Calculations on Rb3Y3NpO8 (space group R-3m) with r²SCAN yield a magnetic moment of 0.20 μ_B/atom. With r²SCAN, we obtain for Ta₂CuZn₃ (space group P6₃/mmc, No. 194) a mean Ta Bader volume of 16.8 Å3, a mean Cu Bader volume of 13.3 Å3 and a mean Zn Bader volume of 12.9 Å3. Calculations on Pd₄Au₃Zn₂ (space group C2/m, No. 12) with r²SCAN yield a shear modulus of 31.9 GPa, a Young's modulus of 89.6 GPa, a lateral contraction ratio ν of 0.41, a volumetric mass density of 13.7 g/cm³, a bulk modulus of elasticity of 159 GPa and a universal anisotropic index of 2.8. Calculations on Y₁₀C₃Bi₄ (space group I4/mmm, No. 139) with r²SCAN+rVV10 yield a Drude plasma energy ħΩ_p of 3.24 eV, a √⟨v_F²⟩ of 4.07 ×10⁵ m/s, a resistivity–mean free path product (ρλ) of 19.8 ×10⁻¹⁶ Ω m², a minimum unscreened plasma frequency of 1.81 eV, a maximum plasma frequency of 3.76 eV and a best-axis ρλ of 14.8 ×10⁻¹⁶ Ω m². Calculations on LaAgZnGa2 (space group I-4m2) with r²SCAN yield a compression modulus of 82 GPa. With r²SCAN, we obtain for SrMg₄Sn₃ (space group P4/mmm, No. 123) a mean Sr Bader volume of 22.4 Å3, a mean Mg Bader volume of 8.2 Å3 and a mean Sn Bader volume of 54.3 Å3. With HSE, we obtain for GdDyCu₂O₂Se₂ (space group P4mm, No. 99) (remark: 4f levels left out) a calculated bandgap energy of 2.41 eV. Calculations on SnTa₃S₈ (space group P6₃mc, No. 186) with r²SCAN yield a worst-axis resistivity scaling figure of merit ρ_0 × λ of 134 ×10⁻¹⁶ Ω m². Calculations on FrPu₂Cl₇ (space group Cmmm, No. 65) with r²SCAN+rVV10 yield a magnetic moment of 0.00 μ_B/atom. With HSE, we obtain for Cs₃Ag₂CuF₉ (space group P-3m1, No. 164) a calculated bandgap energy of 0.00 eV. With r²SCAN, we obtain for AgAu₇Sn₂Sb₂ (space group I4/mmm, No. 139) (remark: metallic, and in good metals electrons carry most of the heat) a bulk/shear modulus ratio of 4.34, a longitudinal elastic wave velocity (v_l) of 2.96 km s⁻¹, a v_t of 1.24 km s⁻¹, a v_m of 1.41 km s⁻¹, a θ_Debye of 148 K and a κ_L,min of 0.38 W m⁻¹ K⁻¹. Calculations on Ni₆Zn₅Si (space group Immm, No. 71) with r²SCAN yield a worst-axis resistivity scaling figure of merit ρ_0 × λ of 15.8 ×10⁻¹⁶ Ω m².